Formula & Space group & Case & Theory & Remark & Density of states within about 0.4 eV of the Fermi level [states/eV per atom] \\
\hline
Ti4CN3 & Cmmm & - & RPBE & - & 0.372 \\
PtNiGe2 & No. 31 & (1 0 0) facet, 3.6 Å thick film & rev-vdW-DF2 & - & 0.513 \\
WAlN2 & No. 156 & cobalt on the aluminum site, x_Co = 11.1% & GGA-PBEsol & - & 0.475 \\
Sr2TiRuO6 & No. 123 & nitrogen on the oxygen site (next to 2 Ru), 1 of 24 replaced & TPSS & doubtful: the average over energy may be far from the value at the Fermi level itself, and can even change the other way & 0.294 \\